Computed values

Mg2Zn5O7 in Imm2, Imm2 order with 29% unlike pairs by rigid-ion Morse (force field) -> lowest optical-branch frequency at the BZ center (negative for an imaginary mode) 51.86 1/cm